Task: estimate the transition-state theory on optB88-vdW//r2SCAN+rVV10 result for the reaction HfCp2Cl2 → Hf(C5H5)Cl2* + C5H5* (with further changes of bonds; HfCp2Cl2 = dichlorobis(cyclopentadienyl)hafnium) on disordered RuO2 layer on Ru(0001), with 3.8 OH per nm² (a model of ruthenium's native oxide) (1.57 nm² cell, gas at 10 Pa) (remark: r2SCAN+rVV10 missed its lab check on sticking probabilities; a lower path may exist; includes a rearrangement of the surface; its electronic state is in doubt; one patch of a glass that a learned potential made; other bonds change too; the product can fall back, so it assumes a further step that takes 1 s; with estimated vibrations).
Answer: common logarithm of the net per-site reaction rate in s⁻¹ at 150 °C, competition from other reactions ignored 2.6, common logarithm of the net per-site reaction rate in s⁻¹ at 250 °C, competition from other reactions ignored 1.5, common logarithm of the net per-site reaction rate in s⁻¹ at 350 °C, competition from other reactions ignored -1.0 and common logarithm of the net per-site reaction rate in s⁻¹ at 450 °C, competition from other reactions ignored -2.8

Q: What does ωB97M-V//r2SCAN+rVV10 give for the reaction Si-H* + Si3H8 → Si-SiH2(SiH3)* + SiH4 on Si(110), with one H on each top Si atom (1.25 nm² cell) (remark: r2SCAN+rVV10 missed its lab check on barriers)?
A: The surface reaction barrier starting from the adsorbed state is 2.77 eV and the TS energy relative to separated reactants is 2.33 eV.

Task: estimate the transition-state theory on optB88-vdW//r2SCAN+rVV10 result for the reaction O-H* + Y(MeCp)3 → O-Y(MeCp)2* + MeCpH (Y(MeCp)3 = tris(methylcyclopentadienyl)yttrium) at a full inhibitor layer of (dimethylamino)trimethylsilane (bound by SiMe3(NMe2) + H* → SiC3H9* + C2H7N; 2.5 per nm²), less one molecule per cell, on amorphous HfO₂ with 6.7 OH/nm² (lateral cell area 1.19 nm², under 10 Pa of gas) (remark: not checked against measurements; one patch of a glass that a learned potential made; with estimated vibrations).
Answer: common logarithm of the net per-site reaction rate in s⁻¹ at 150 °C, competition from other reactions ignored -2.3, common logarithm of the net per-site reaction rate in s⁻¹ at 250 °C, competition from other reactions ignored -1.9 and common logarithm of the net per-site reaction rate in s⁻¹ at 350 °C, competition from other reactions ignored -2.1

Q: What does transition-state theory on r2SCAN+rVV10 give for the reaction Hf(NMe2)4 → C8H23HfN4* + H* (by C-H scission; Hf(NMe2)4 = tetrakis(dimethylamido)hafnium) at a full inhibitor layer of butylsilane (bound by SiH3(nBu) → SiC4H11* + ½ H2; 4.7 per nm²) on pristine W(110) (lateral cell area 1.48 nm², under 10 Pa of gas) (remark: not checked against measurements; a product has no bond to the surface, and might desorb; with estimated vibrations)?
A: The log10 of the reverse rate constant in s⁻¹ at 250 °C is 3.9.

Task: estimate the transition-state theory on r2SCAN+rVV10 result for tricarbonyl(trimethylenemethane)ruthenium adsorbed on a full inhibitor layer of FC6H4NH2 (bound by FC6H4NH2 → C6H5NF* + ½ H2; 2.5 per nm²), less one molecule per cell, on pristine Ru(0001) (lateral cell area 1.57 nm², under 10 Pa of gas) (remark: not checked against measurements; it binds more strongly between the inhibitors; with estimated vibrations).
Answer: log10 of the equilibrium fractional coverage by the intact molecule at 250 °C, ignoring reactions -8.4

Q: What does optB88-vdW//r2SCAN+rVV10 give for the reaction HfCl4 → HfCl3* + Cl* at a full inhibitor layer of bis(dimethylamino)dimethylsilane (bound by SiMe2(NMe2)2 + H* → SiC4H12N* + C2H7N; 1.4 per nm²), less one molecule per cell, on Cu2O(100) with 5.6 bridging OH per nm² (a model of copper's native oxide) (1.43 nm² cell) (remark: not checked against measurements; in the adsorbed product the ligand only bridges to the surface)?
A: The E(adsorbed products) − E(separated reactants) is -1.70 eV.

Q: What does optB88-vdW//r2SCAN+rVV10 give for the reaction C2F3O2* + H2O → CF3COOH + OH* at a full inhibitor layer of CF3COOH (bound by CF3COOH + OH* → C2O2F3* + H2O; 3.4 per nm²) on amorphous SiO2 with 4.1 OH per nm² (1.45 nm² cell) (remark: r2SCAN+rVV10 missed its lab check on layers' densities and losses; one patch of a glass that a learned potential made; the slab has a lower form)?
A: The E(adsorbed products) − E(separated reactants) is -0.47 eV, the reaction energy from the separated reactants to the separated products is 0.49 eV, the ΔE_r for non-interacting reactants going to non-interacting products, with the surface annealed is 0.14 eV and the by-product desorption energy is 0.96 eV.

Q: What does transition-state theory on ωB97M-V//r2SCAN+rVV10 give for the reaction Ru(acac)(CO)2* + H2 → RuH(CO)2* + Hacac on β-Si3N4(0001) with 6.0 OH and 6.0 NH per nm², carrying the product of O-H* + Ru(acac)2(CO)2 → O-Ru(acac)(CO)2* + Hacac (1.50 nm² cell, gas at 10 Pa) (remark: not checked against measurements; the precursor's own reaction is doubtful; the slab has a lower form)?
A: The Arrhenius activation energy referenced to the adsorbed state at 250 °C is 0.86 eV, the log10 of the rate constant from the adsorbed state in s⁻¹ at 250 °C is 4.4, the log10 of the reverse rate constant in s⁻¹ at 250 °C is 3.2, the Arrhenius activation energy for desorption of the gaseous product at 250 °C is 1.13 eV, the log10 k_des (k_des in s⁻¹) for the gaseous product at 250 °C is 7.0 and the lg of the reactive collision probability at the surface at 250 °C is -8.3.